Compound, Symmetry, Case, Functional, Remark, Result
CoGa2, "P2_1/m, monoclinic", "aluminum replacing gallium (AlGa) (11-fold site), 1/24 substitution", r²SCAN+SOC, -, density of states within about 0.4 eV of the Fermi level 0.372 states/eV per atom
AlAsGaSb(1 0 0) slab, "Pmm2, orthorhombic", 14.6 Å thick layer, MACE-MPA-0 (machine-learned potential), -, surface energy 0.51 J/m²
CaVAs2O8, C2/m, -, EV93, -, largest spin moment on one atom 0.988 μB
MgRh4Ge6, I-42m, "neutral Rh vacancy, 33-atom cell", r2SCAN, -, density of states within about 0.4 eV of the Fermi level 0.272 states/eV per atom
C2GeSi5Sn2, "Cm, monoclinic", -, PBEsol, -, formation energy 0.32 eV per atom
AlCoCu, "P2_1/m, monoclinic", -, PBEsol, without LO-TO splitting, highest zone-center phonon 334 cm⁻¹
NPTi3(1 1 0) slab, "Cmcm, orthorhombic", 12.1 Å thick layer, r2SCAN, -, mean distance to the nearest neighbour 2.124 Å; distance between the film's outermost nuclei 11.13 Å; shortest distance between two atoms 1.978 Å
B2CNp, "R-3m, rhombohedral", "neutral carbon vacancy defect (VC), 24-atom supercell, referenced to the pure elements", LDA, doubtful: it includes the strain energy of another functional's geometry, formation energy 1.49 eV
HfNbMn2, P4/mmm, "(110) surface, 4.3 Å film", MVS, -, magnetic moment 1.00 μB per atom
Co3Ni8(1 0 0) slab, "C2/m, monoclinic", 11.3 Å thick layer, PBEsol, -, magnetic moment 0.97 μB per atom
HfZr2CN2, I4/mmm, "(110) surface, 9.1 Å film", r²SCAN+D3(BJ), -, work function 2.36 eV
Al4AsN2P, "P3m1, trigonal", "neutral nitrogen vacancy defect (VN) (site 2 of 2), 32-atom supercell", EV93, -, density of states within about 0.4 eV of the Fermi level 0.126 states/eV per atom